compound, space group, system, functional, calculated bandgap [eV], experiment
Ni6Cu5Al, Immm, "(001) surface, 16.0 Å film", hybrid DFT (HSE06), 0.00, -
ScTe2, Immm, -, hybrid DFT (HSE06), 0.00, -
(100)-oriented Al2BaTe4 surface, P4/nbm, 4.2 Å film, GW (G0W0 from PBEsol), 4.17, -
TiTaNiAu, P4mm, -, HISS, 0.00, -
(101)-oriented Au4PtSc5 surface, P4/mmm, 6.6 Å film, HSE03, 0.00, -
KLiSe, P4/nmm, -, vdW-DF, 2.63, -
Ge2STe, P21/m, "(010) surface, 6.0 Å film", DFT-PBEsol, 0.51, -
(11-20)-oriented H3LiMg surface, R-3, 7.4 Å film, LAK, 4.00, -
AgCuW, -, "(100) surface slab, about 11 Å thick", BEEF-vdW, 0.00, -
(001)-oriented O4TiW surface, P2_1, 5.1 Å film, WC, 0.33, -
ordered Ge2Sn1.5Si1.5C3, Cm, -, hybrid DFT (HSE06), 0.00, -
ordered Mg0.5Hg0.5O, C2/c, -, HISS, 3.97, -
InSnBi, P3m1, -, hybrid DFT (HSE06), 0.00, -
C2TaZr, -, "(010) surface slab, about 9 Å thick, with W for the outermost Ta", DFT-PBEsol, 0.00, -
RuZr4, R-3m, -, MS-PBEl, 0.00, -
(11-20)-oriented Co7Fe surface, P-6m2, 4.9 Å film, hybrid DFT (HSE06), 0.00, -
Ta5Fe, P4/mmm, "(110) surface, 6.7 Å film", vdW-DF-cx, 0.00, -
(11-20)-oriented Pb3S2Se3Sn2 surface, R3m, 4.2 Å film, hybrid DFT (HSE06), 1.92, -
(11-20)-oriented CHf2Se surface, R3m, 10.1 Å film, hybrid DFT (HSE06), 0.00, -
α-Ga2O3, R-3c, "(11-20) surface, 10.0 Å film", DFT-PBEsol, 1.56, "bulk Ga2O3 (α, corundum, R-3c): band gap 5.1 eV"
(001)-oriented AgPd3Zn surface, C2/m, 14.1 Å film, DFT (r2SCAN), 0.00, -
(100)-oriented La3N3Pd2Si2 surface, I4/mmm, 7.7 Å film, r2SCAN+SOC, 0.00, -
Sc6Sb3AsSe2, C2/m, "(010) surface, 17.7 Å film", DFT (r2SCAN), 0.00, -
CaBiTeSeBr, C2/m, -, PBEsol+D3(BJ), 1.42, -